First-principles data

Mo4S3Te5 (Pm), +3% (001) biaxial strain by PBE+D3(BJ) → computed smallest direct gap 0.806 eV
AlB3N3P (Pmm2), at 3 GPa by GW (G0W0@PBEsol) → computed smallest direct gap 2.013 eV
MgZnSi2O6 (R3), -1.2% uniaxial strain along [11-20] by HSE06 → computed smallest direct gap 6.829 eV
wurtzite AlN (P6_3mc), -1.5% (11-20) biaxial strain by PBEsol0 → computed smallest direct gap 6.182 eV [experiment: unstrained AlN (P63mc): band gap 6.28 eV]
In2O3 (P-3m1) by GW (G0W0@PBE) → computed smallest direct gap 0.927 eV [experiment: In2O3 (cubic, Ia-3): band gap 2.8 eV]
MgCdZnTe3 (P3m1) by GW (G0W0@PBE) → computed smallest direct gap 1.853 eV
InGaCl2Br2 (C2/m) by r²SCAN → computed smallest direct gap 2.221 eV
LaLuO3 (P3m1), +1% (0001) biaxial strain by LDA → computed smallest direct gap 4.277 eV [experiment: unstrained LaLuO3 (perovskite, Pnma): optical gap 5.6 eV]
SnSi2 (Imm2) by PBEsol → computed smallest direct gap 0.598 eV
SnO (Cmce), Cmca starting structure by r2SCAN+D3(BJ) → computed smallest direct gap 2.090 eV [experiment: SnO (P4/nmm): smallest direct gap 2.5 eV]
SnCdO2 (Cm), using the SnGeO2 cell parameters by r²SCAN → computed smallest direct gap 2.069 eV
Sr2HfSnO6 (P4/mmm) by PBE → computed smallest direct gap 2.590 eV
Mg3CdGe2Si2N8 (P1), using the Mg3ZnGe2Si2N8 cell parameters by r²SCAN → computed smallest direct gap 3.539 eV
NaH6TeO6F (R3), uniaxial [0001] strain of -0.8% by HSE06@PBE → computed smallest direct gap 5.698 eV
CsRbCl8 (Pc) by PBE → computed smallest direct gap 2.475 eV
Y2GeO5 (C2/c), +2.4% biaxial strain in the (100) plane by PBE → computed smallest direct gap 4.253 eV